Calculated properties

ScInN2 (110) surface [P4/mmm], 4.6 Å film | PBE (remark: doubtful: it includes the strain energy of another functional's geometry) | γ_surf: 0.88 J/m^2
Cd3ZnSe2Te2 (11-20) surface [P3m1], 6.7 Å film | PET-OMat-S+D3(BJ) (machine-learned potential) | γ_surf: 0.32 J/m^2
m-zirconia (010) surface, 7.9 Å film | PET-MAD-S 1.6 (machine-learned potential) | γ_surf: 2.57 J/m^2; vs experimental value: ZrO2 (monoclinic, P21/c): mean surface energy = 3.4 J/m² (surface enthalpy, anhydrous surface, averaged over facets, calorimetry on nanoparticles)
TiNbInC (11-20) surface [P-6m2], 7.9 Å film | PBEsol (remark: doubtful: it includes the strain energy of another functional's geometry) | γ_surf: 2.44 J/m^2